formula & symmetry & system & functional & remark & result & lab value \\
\hline
W₂TiMoTe₈ & #1 & Bi_{Mo} defect, 1-in-4 replacement & r2SCAN+rVV10 & - & lattice parameter along the a axis 3.619 Å; lattice constant b 6.269 Å; unit cell dimension c 14.58 Å; mean distance between the dopant and its 6 nearest neighbours 3.028 Å; volume change per atom 2.374 % & - \\
CaPtSiGe₂ & #107 & La_{Ca} defect, 20% La-doped & r²SCAN & - & lattice parameter along the a axis 4.400 Å; unit cell dimension c 9.871 Å; mean distance between the dopant and its 18 nearest neighbours 3.382 Å; volume change per atom 0.580 % & - \\
Sc₂FeS₄ & #141 & - & GGA-PBEsol & - & lattice parameter along the a axis 7.306 Å; unit cell dimension c 10.33 Å & - \\
TaRu5Al4 & P4/mmm & Ir substituting for Ru (next to 4 Al, 6 Ru and 4 Ta), 1 in 20 & r²SCAN & - & lattice parameter along the a axis 3.044 Å; unit cell dimension c 14.95 Å; mean distance between the dopant and its 14 nearest neighbours 2.834 Å; volume change per atom 0.136 % & - \\
Sr₅Bi₃ & #193 & Pb_{Bi} defect, 1-in-12 replacement & r²SCAN & - & lattice parameter along the a axis 9.755 Å; unit cell dimension c 7.552 Å; mean distance between the dopant and its 11 nearest neighbours 3.716 Å; volume change per atom 0.278 % & - \\
CaY₂ZrP₄ & #10 & Ti_{Y} defect (site 2 of 2), 1-in-8 replacement & r²SCAN & - & lattice parameter along the a axis 6.761 Å; lattice constant b 3.913 Å; unit cell dimension c 6.860 Å; mean distance between the dopant and its 6 nearest neighbours 2.595 Å; volume change per atom -2.381 % & - \\
AuAg₁₂Sn₆ & #148 & - & r²SCAN & - & lattice parameter along the a axis 11.93 Å; unit cell dimension c 9.356 Å & - \\
Y₂Sc₂GaN₅ & #166 & Pb_{Sc} defect, 1-in-6 replacement & r²SCAN & - & lattice parameter along the a axis 3.308 Å; unit cell dimension c 39.90 Å; mean distance between the dopant and its 6 nearest neighbours 2.455 Å; volume change per atom 2.801 % & - \\
InGaAl2P4 & P2221 & Zn substituting for Ga, 1 in 4 & r²SCAN & - & lattice parameter along the a axis 5.566 Å; lattice constant b 11.19 Å; unit cell dimension c 5.558 Å; mean distance between the dopant and its 4 nearest neighbours 2.370 Å; volume change per atom -0.127 % & - \\
HfTi₃VN₅ & #160 & Fe_{V} defect, 1-in-4 replacement & r²SCAN & doubtful: the cells may be in different spin or electronic states, so their differences needn't come from the stated change & lattice parameter along the a axis 3.055 Å; unit cell dimension c 36.74 Å; mean distance between the dopant and its 6 nearest neighbours 2.171 Å; volume change per atom 1.398 % & - \\
PtPd₂Ni₉ & #123 & Ag_{Pt} defect, 1-in-4 replacement & r²SCAN & - & lattice parameter along the a axis 3.618 Å; unit cell dimension c 10.85 Å; mean distance between the dopant and its 12 nearest neighbours 2.585 Å; volume change per atom 0.314 % & - \\
SnS₂ & #166 & - & r2SCAN+rVV10 & - & lattice parameter along the a axis 3.662 Å; unit cell dimension c 53.67 Å & a = 3.64, c = 53 Å (rhombohedral R-3m) \\
La3Rh2 & R-3 & Zr substituting for La (4-fold site), 1 in 18 & r²SCAN & - & lattice parameter along the a axis 8.947 Å; unit cell dimension c 16.93 Å; mean distance between the dopant and its 4 nearest neighbours 2.778 Å; volume change per atom -1.474 % & - \\
211 MAX phase Ti₂AlC & - & Pt_{Al} defect, 1-in-8 replacement & r²SCAN & - & lattice parameter along the a axis 3.043 Å; unit cell dimension c 13.73 Å; mean distance between the dopant and its 12 nearest neighbours 2.950 Å; volume change per atom -0.661 % & - \\
Ruddlesden-Popper Ba₂SnO₄ & #139 & Rh_{Sn} defect, 1-in-5 replacement & r²SCAN & - & lattice parameter along the a axis 4.141 Å; unit cell dimension c 13.26 Å; mean distance between the dopant and its 6 nearest neighbours 2.030 Å; volume change per atom -1.218 % & - \\
Cd₂Zn₃Te₅ & #8 & - & r²SCAN & - & lattice parameter along the a axis 14.77 Å; lattice constant b 4.430 Å; unit cell dimension c 10.90 Å & - \\